Simulation summary

Mn₆Sn₂B [P6̄2m, hexagonal]
functional: DFT-r2SCAN
mean atomic volume: 14.9 Å³ per atom

alpha-silver vanadium trioxide(010)
functional: DFT-r2SCAN
specific surface energy: 0.30 J m-2

Y3N2F3 [R-3m]
functional: DFT-r2SCAN
volumetric mass density: 5.14 g cm⁻³
formation energy with respect to competing phases: 162 meV/atom
cohesion energy: 6.12 eV per atom

La₂AcNi₆B₆C₃(011) [Fmmm, orthorhombic], non-spin-polarized
functional: DFT-r2SCAN
E_vac − EF: 3.29 eV

RbTaNb2O8 [Cmcm]
functional: r2SCAN+rVV10
bulk modulus B0: 74 GPa

Cu4V6WTcO24 [P21/c]
functional: r2SCAN+U+rVV10
elastic shear modulus: 62 GPa
Young's modulus (Y): 162 GPa

Mg5Bi2Te2 [I-42d]
functional: r2SCAN+rVV10
elastic shear modulus: 15 GPa
Young's modulus (Y): 40 GPa

ScCo₂RuB₂ [Cmmm, orthorhombic]
functional: DFT-r2SCAN
magnetic moment: 0.00 μB per atom

Sc₁₈Sn₄N₁₇ [P4/mmm, tetragonal]
functional: r2SCAN+rVV10
formation energy per atom: -1.95 eV per atom

Ni₈Cu₆Sb₅ [I4̄, tetragonal]
functional: DFT-r2SCAN
mean atomic volume: 13.6 Å³ per atom

Tl(IO₃)(SeO₄) [P1̄, triclinic]
functional: r2SCAN+rVV10
elastic shear modulus: 13 GPa
Young's modulus (Y): 32 GPa

KTbS2 [R-3m]
functional: B3LYP
remark: 4f levels left out
computed band gap Eg: 3.71 eV